DFT results

* Sc2Te5O13 in P-1: HSE06 hybrid DFT calculated band gap Eg 4.09 eV
* Li2TlSb (lithium thallium antimonide) in No. 225: HSE06 hybrid DFT calculated band gap Eg 0.51 eV
* LaHfNbN3 (lanthanum hafnium niobium nitride) in No. 11: HSE06 hybrid DFT calculated band gap Eg 0.00 eV
* C6H10CuLi2O11 in No. 2: HSE06 hybrid DFT calculated band gap Eg 4.48 eV
* C16H39NaO6Si3 in No. 146: HSE06 hybrid DFT calculated band gap Eg 4.80 eV
* Sr2MnSnSe5 in Cmc21: HSE06 hybrid DFT calculated band gap Eg 0.71 eV
* Ca2Pt7Al12 intermetallic in No. 174: r2SCAN meta-GGA calculated band gap Eg 0.00 eV
* Na3Pb2PaTe6 (sodium lead protactinium telluride) in No. 12: r2SCAN+rVV10 calculated band gap Eg 1.13 eV
* Na6CaCl8 in Fm-3m: r2SCAN meta-GGA calculated band gap Eg 6.08 eV
* NaAcOCl2 in No. 129: HSE06 hybrid DFT calculated band gap Eg 5.88 eV
* Fe13Ir3 intermetallic in No. 38: r2SCAN meta-GGA calculated band gap Eg 0.00 eV
* C16H16O2S in No. 2: HSE06 hybrid DFT calculated band gap Eg 3.43 eV
* ZrNbMn2 intermetallic in No. 123: r2SCAN meta-GGA calculated band gap Eg 0.00 eV
* InSbSe in No. 6: GW (G₀W₀@r2SCAN) calculated band gap Eg 1.60 eV
* Rb2PbThSe4 (rubidium lead thorium selenide) in No. 10: HSE06 hybrid DFT calculated band gap Eg 2.23 eV
* Pt3V2Se8 (platinum vanadium selenide) in No. 55: HSE06 hybrid DFT calculated band gap Eg 0.80 eV